Computed values

Q: What does PBEsol give for the band of the Si-N stretch of NH2 bonded to Si (3 modes per cell) at the reacting site before the step N-H* + Si(nPr)Cl3 → N-Si(nPr)Cl2* + HCl on β-Si3N4(0001) with 6.0 NH2/nm² and 6.0 NH/nm² (1.5 nm² cell) (remark: not checked against measurements)?
A: The IR band intensity per simulation cell (electric field along the surface normal) is 25 km/mol.

Task: estimate the r2SCAN on r2SCAN+rVV10 geometries result for a surface W atom (bonded to H and 10 W; level with the adsorbate-free surface's top heavy atom; one of 2 alike) beside the adsorbed product of the step AlHMe2 → AlMe2* + H* on bare W(110) (coverage 0.88 per nm²) (remark: the product may have lower forms).
Answer: W Bader charge (ground state) 0.12 e, Bader charge of W with the core hole (hole charge included) -0.46 e and range (max − min) of W 4f7/2 shifts over like atoms in the initial-state approximation 0.05 eV

Task: estimate the ωB97M-V//ωB97X-D3(BJ) result for the gas-phase dissociative electron attachment e⁻ + Mn(OH)(acac) → Mn(acac)⁻ + OH (acac: acetylacetonato) (remark: not checked against measurements).
Answer: thermochemical onset at 0 K 3.86 eV

Task: estimate the G0W0@ωB97X-D3(BJ)//ωB97X-D3(BJ) result for gaseous IrCl(PF3) (name: chloro(trifluorophosphine)iridium) (remark: not checked against measurements).
Answer: ionization energy of occupied level 13, counted from the highest, degenerate levels grouped 18.1 eV, ionization energy of occupied level 14, counted from the highest, degenerate levels grouped 19.4 eV, ionization energy of occupied level 15, counted from the highest, degenerate levels grouped 20.1 eV, ionization energy of occupied level 16, counted from the highest, degenerate levels grouped 23.2 eV, ionization energy of occupied level 17, counted from the highest, degenerate levels grouped 23.8 eV and ionization energy of occupied level 18, counted from the highest, degenerate levels grouped 39.0 eV

Task: estimate the r²SCAN result for an O atom (bonded to 3 Ga; 3.53 Å from the defect) at an O vacancy with one H 4.0 Å away (charge +1; as H on metal; the missing O was bonded to 3 Ga; the metals nearest to the vacant site are Ga at 1.7 Å, Ga at 2.1 Å, Ga at 2.4 Å, Ga at 3.0 Å and Ga at 3.4 Å) in amorphous oxide of Ga and Zn in the atomic ratio 5:1 (remark: not checked against measurements; a learned potential made the glass; includes a lasting rearrangement of the glass; without the cell's charged background, about 0.2 eV higher per unit of positive charge; with the core hole its sign may differ).
Answer: initial-state oxygen 1s core-electron binding energy minus its mean value in the film without defects 0.88 eV and O 1s BE shift (initial state only, same atom, defective minus pristine) 0.77 eV

Task: estimate the r2SCAN+rVV10 result for the band of the rock of CH3 bonded to Si (the higher in wavenumber of 2 such; one mode per cell) at the reacting site after the step SiMe3* → SiMe2* + Me* (earlier: SiMe3(NMe2) dissociates at its bond to NMe2) on pristine Al(111) slab (1.1 nm² cell) (remark: not checked against measurements; the product may have lower forms).
Answer: IR band intensity per simulation cell (electric field along the surface normal) 12 km/mol

Q: What does DLPNO-CCSD(T)/CBS//B3LYP-D4 plus ωB97M-V/SMD solvation give for the cleavage of the Si-H bond of SiH2(CH3)-H (a cluster model of hydrogen-rich SiC or SiCO) by HF2⁻ in aqueous solution (3 further explicit waters, etchant at 1 mol/L, associative path) (remark: this method missed its lab check)?
A: The Gibbs free energy of the reactant complex relative to the separated reactants at 25 °C is 30.4 kJ mol⁻¹, the Gibbs energy of activation Δ‡G for TS1 measured from the isolated reactants (formation of the Si-F bond, 25 °C) is 87.7 kJ mol⁻¹, the G(adduct intermediate) − G(separated reactants) at 25 °C is 80.8 kJ mol⁻¹ and the free energy of the product complex with respect to the isolated reactants at 25 °C is -56.3 kJ mol⁻¹.

Q: What does DD-r2SCAN + one-dimensional multiphonon theory with HSE06 coupling give for the complex formed by Ga-site Si and the F interstitial in monoclinic InGaZnO4 (P2/m) (with its cations ordered, net spin 1 μB at charge +1 and 0 μB at charge 0, in a metastable form at charge 0) (remark: the same atoms are lower as another defect; one vibration describes it poorly; the carrier changes its orbital on the way; from an extrapolated curve; near or past the s-wave limit, so it only shows fast capture; such values missed their lab check badly, and real capture can be far faster)?
A: The direct multiphonon-emission cross section for valence-band hole capture at 300 K, q = 0 is 4e-14 cm².